Calculated properties

Ag8Cd4Sn3ReSe12S4 [Cm] by r2SCAN+rVV10 -> net magnetization 0.00 μ_B/atom
Co<sub>3</sub>RuGa<sub>4</sub> [Pmmm, no. 47] by r2SCAN -> volume per atom 12.2 Å³ per atom
Na<sub>3</sub>YBr<sub>6</sub> [P2<sub>1</sub>/c, no. 14], H<sub>i</sub> defect by r2SCAN+rVV10, against HSE06's band edges -> deepest defect level measured from the nearest band edge 2.58 eV, defect donor level below the conduction band edge 2.58 eV, acceptor level above the VBM 2.97 eV, defect formation energy of interstitial hydrogen in the +1 charge state for E<sub>F</sub> at the top of the valence band -0.61 eV
Ag<sub>7</sub>CuCr<sub>8</sub>Hf<sub>8</sub>S<sub>32</sub>(110) surface [Fmm2, no. 42] by r2SCAN -> ionisation energy 5.49 eV
BaCd<sub>2</sub>O<sub>3</sub> [Pmmn, no. 59] by r2SCAN -> formation enthalpy -1.77 eV/atom
NaYZn<sub>17</sub> [R3m, no. 160] by r2SCAN -> volume per atom 15.5 Å³ per atom
SrIn<sub>2</sub>S<sub>4</sub> [Pnma, no. 62] by r2SCAN+rVV10 -> net magnetization 0.00 μ_B/atom
ordered Sr<sub>0.75</sub>Ca<sub>0.25</sub>S [Cmmm, no. 65] by r2SCAN -> formation enthalpy -2.45 eV/atom
HfFeSi [Pnma] by r2SCAN -> G 104 GPa, Young's modulus 258 GPa
K<sub>3</sub>AlF<sub>6</sub> [Fm-3m, no. 225] by HSE06 -> theoretical band gap 8.83 eV
Ag<sub>6</sub>ZnGa(112) surface [P4/mmm, no. 123] by RPBE -> non-dissociative O<sub>2</sub> adsorption energy with the RPBE functional -0.41 eV
BaGaAlSe<sub>4</sub> [P4/nbm, no. 125] by r2SCAN+rVV10, without spin-orbit coupling, over all directions -> electron effective mass 0.34 m_e
Ca2NF [R-3m], (10-14) surface by r2SCAN -> surface energy γ 0.71 J m⁻²
Zr<sub>4</sub>PtAl [I422, no. 97] by r2SCAN -> D<sub>calc</sub> 7.93 g/cm³, energy above the convex hull of competing phases 28 meV/atom, cohesive energy 5.93 eV/atom, density of states at the Fermi level 0.91 per eV per atom
ZnAlAsSe [R3m, no. 160] by HSE06 -> theoretical E<sub>g</sub> (direct) 2.47 eV
Y<sub>2</sub>AgGa<sub>3</sub> [P3m1, no. 156] by r2SCAN -> G 51 GPa, Young's modulus 127 GPa
Ti<sub>3</sub>WRh<sub>2</sub> [P-3m1, no. 164] by r2SCAN -> net magnetization 0.00 μ_B/atom
NbOBr2Cl [P-421m] by evGW0 from r2SCAN -> minimum direct band gap (evGW0) 4.21 eV
CsBSe<sub>3</sub> [P2<sub>1</sub>/c, no. 14] by r2SCAN, averaged at 300 K, over all directions -> ⟨m<sub>h</sub>*⟩ 1.64 m_e
Sr<sub>2</sub>Ni<sub>9</sub>Zn [Cmmm, no. 65] by r2SCAN -> G 55 GPa, Young's modulus 144 GPa
AgIn8As7S32 [P1] by HSE06 -> theoretical band gap 1.19 eV
LaPdBi<sub>2</sub>(001) surface [P4/nmm, no. 129] by r2SCAN+rVV10 -> surface energy γ 0.86 J m⁻²
Cs<sub>4</sub>Au(110) surface [Cmmm, no. 65] by r2SCAN -> meta-GGA (r2SCAN) adsorption energy for *H -0.179 eV, E<sub>ads</sub> of CO (r2SCAN) -0.39 eV, difference in adsorption energy (H minus CO) at the r2SCAN level 0.21 eV
Ru<sub>3</sub>Al<sub>2</sub>Ge(11-20) surface [P-3m1, no. 164] by r2SCAN -> surface energy γ 2.17 J m⁻²